First-principles data

| formula | system | method | remark | result |
|---|---|---|---|---|
| α-cristobalite SiO₂ (101) with silanol number αOH = 4.9 nm⁻² (single silanols) | C atom (in C6H13O3V; bonded to O and 2 C) of the adsorbed product of the step O-VO(OiPr)2* + H → O-VO(OiPr)(OCMe2)* + H2 (earlier: VO(OiPr)3 binds at O-H and loses OiPr as iPrOH), adsorbate coverage of 0.61 per nm² | PBEsol ΔSCF on r²SCAN+rVV10 geometries | not checked against measurements; the product may have lower forms; less sure, as electrons probably drifted into a level that the hole pulls down | core-level C 1s binding-energy shift (relative to C bonded to H, O and 2 C in gaseous VO(OiPr)3) 0.18 eV |
| hydroxylated α-Al₂O₃(0001) (15.3 bridging OH/nm²) | C atom (in a molecule with no bond to the surface; bonded to 3 H and C) of intact adsorbed BuPO3H2, adsorbate coverage of 0.73 per nm² | HSE06 ΔSCF on r²SCAN+rVV10 geometries | not checked against measurements | core-level C 1s binding-energy shift (relative to C bonded to 3 H and C in gaseous BuPO3H2) -0.80 eV |
| Ru(0001), with a quarter layer of O in hcp hollows (2×2) | C atom (bonded to 2 H, C and Zn; C-C 1.53 Å, C-Zn 1.97 Å) of intact adsorbed ZnEt2, coverage 0.57 per nm² | r²SCAN ΔSCF on r²SCAN+rVV10 geometries | not checked against measurements; at best metastable, as a reacted form is lower | core-level C 1s binding-energy shift (relative to C bonded to 2 H, C and Zn in gaseous ZnEt2, after adding the adsorbate-free surface's work function) -1.21 eV; initial-state part of the C 1s shift (relative to C bonded to 2 H, C and Zn in gaseous ZnEt2, after adding the adsorbate-free surface's work function) 1.45 eV; final-state (screening) part of the C 1s shift (relative to C bonded to 2 H, C and Zn in gaseous ZnEt2, after adding the adsorbate-free surface's work function) -2.66 eV |
| clean m-ZrO₂(-111) | C atom (in C3H5O2; bonded to 2 H and 2 C) of reacted EtCOOH (split into C3H5O2 (on Zr) and H (on O)), adsorbate coverage of 0.75 per nm² | r²SCAN ΔSCF on r²SCAN+rVV10 geometries | not checked against measurements; other products may be lower | core-level C 1s binding-energy shift (relative to C bonded to 2 H and 2 C in gaseous EtCOOH) -1.09 eV; initial-state part of the C 1s shift (relative to C bonded to 2 H and 2 C in gaseous EtCOOH) 0.10 eV; final-state (screening) part of the C 1s shift (relative to C bonded to 2 H and 2 C in gaseous EtCOOH) -1.19 eV |
| clean m-HfO₂(001) | C atom (bonded to 2 H, C and Al; one of 2 alike) of intact adsorbed AlEt3, adsorbate coverage of 0.95 per nm² | r²SCAN ΔSCF on r²SCAN+rVV10 geometries | not checked against measurements; the surface is metastable, as it has a lower form; at best metastable, as a reacted form is lower | C 1s core-level shift vs. C bonded to 2 H, C and Al in gas-phase Al(C2H5)3 -0.64 eV; initial-state effect on the C 1s BE shift, referenced to C with 2 H, C and Al neighbours in gas-phase triethylaluminium 0.34 eV; ΔBE_FS of C 1s relative to C bonded to 2 H, C and Al in gaseous TEAl -0.98 eV |
| SiO₂ layer on the 4H-SiC(11-20) surface | C atom (bonded to 1 C at 1.56 Å and 3 Si at 1.92 to 1.95 Å; 1.7 Å from the defect's centre; 5.5 Å into the 4H-SiC from the interface) at a Si vacancy (charge +1; spin moment 1 μB; 6.8 Å into the 4H-SiC from the interface) in a stack | PBEsol ΔSCF on HSE06 geometries | atoms' shifts narrowly missed their lab check; one small model of the interface; the mean of any spin-split line; atoms move off their sites | C 1s binding energy shift with respect to the same atom without the defect 1.05 eV |
| pristine Cu(111) | C atom (in C8H13Pt; bonded to 3 H and Pt; one of 2 alike) of the adsorbed product of the step Pt(MeCp)Me3 → Pt(MeCp)Me2* + Me*, adsorbate coverage of 1.14 per nm² | PBEsol ΔSCF on r²SCAN+rVV10 geometries | not checked against measurements; the product may have lower forms | C 1s BE shift (adsorbate-free surface WF added, ref. C bonded to 3 H and Pt in MeCpPtMe3 gas) -0.56 eV |
| pristine (0001) facet of β-phase Si₃N₄ | C atom (bonded to 3 H and C; C-C 1.52 Å) of intact adsorbed Ru(EtCp)2, adsorbate coverage of 0.67 per nm² | r²SCAN ΔSCF on r²SCAN+rVV10 geometries | not checked against measurements; the surface is metastable, as it has a lower form; partly dissociated, with a bond stretched by over 18% | core-level C 1s binding-energy shift (relative to C bonded to 3 H and C in gaseous Ru(EtCp)2) 1.25 eV; initial-state part of the C 1s shift (relative to C bonded to 3 H and C in gaseous Ru(EtCp)2) 1.98 eV; final-state (screening) part of the C 1s shift (relative to C bonded to 3 H and C in gaseous Ru(EtCp)2) -0.73 eV |